DFT results

InGaZnO₄ in the amorphous state, O atom (bonded to 1 Ga and 2 Zn; 2.92 Å from the defect) at interstitial H (charge -1; as H on metal; nearest metals Zn at 1.7 Å, Zn at 1.7 Å, Ga at 2.8 Å, Zn at 3.4 Å and Ga at 3.5 Å)
functional: r2SCAN
remark: such values missed their lab check; a learned potential made the glass; usually not the lowest form at this charge; includes a lasting rearrangement of the glass
electric quadrupole coupling constant C_Q of the O-17 nucleus: 2.64 MHz
EFG asymmetry parameter η: 0.11

m-phase (P21/c) ZrO₂ containing 12.5 at.% La on a cation basis and compensating V_O on 3.12% of the O sites, with La successively filling adjacent cation planes parallel to (001) of the polar phase, stress-free, Zr28La4O62 cell
functional: r2SCAN+rVV10
average Bader charge per La atom: 2.16 e
average Bader charge per Zr atom: 2.67 e
average Bader charge per O atom: -1.35 e